Computed values

At the SevenNet-l3i5 (machine-learned potential) level, In2Ir2O7 in Fd-3m shows an enthalpy of formation of -1.16 eV/atom.